Cs2Sn3Se7 (C2/c): theory against experiment

Density
- calculated, r2SCAN+rVV10: 3.64 g/cm³
- experiment: 3.57 g/cm³ (monoclinic, single crystal, directly measured, not X-ray density)
- experiment: 3.6 g/cm³ (monoclinic, single crystal, X-ray density)